Calculated properties

formula	system	theory	remark	lowest principal value of the elastic dipole (positive if it expands the crystal) (charge -1, Fermi level at the valence band top) [eV]	middle principal value of the elastic dipole (positive if it expands the crystal) (charge -1, Fermi level at the valence band top) [eV]	highest principal value of the elastic dipole (positive if it expands the crystal) (charge -1, Fermi level at the valence band top) [eV]
monoclinic ZrO$_{2}$	complex of the H interstitial and Sr on the Zr site, minimum-energy configuration at every charge state	HSE	not checked against measurements	16.0	20.6	25.8